Simulation summary

Task: estimate the SCAN+rVV10 result for Ta2Si3Ge (space group Amm2) (remark: doubtful: it includes the strain energy of another functional's geometry).
Answer: ΔE_mix vs. I4/mmm TaGe2 and I4/mmm TaSi2 10.58 meV atom⁻¹